{"compound": "Cu₂NiO₄Sn", "space_group": "P2/m, monoclinic", "method": "revPBE0", "largest spin moment on one atom [μB]": 1.751}
{"compound": "O (oxygen)", "space_group": "P4₂/mnm, tetragonal", "method": "HSE06+D3", "remark": "doubtful: two programs disagree under rVV10", "lattice constant a [Å]": 4.604, "lattice constant c [Å]": 3.606, "mean distance to the nearest neighbour [Å]": 1.209, "shortest distance from O to its first shell of neighbours [Å]": 1.209, "longest distance from O to its first shell of neighbours [Å]": 1.209}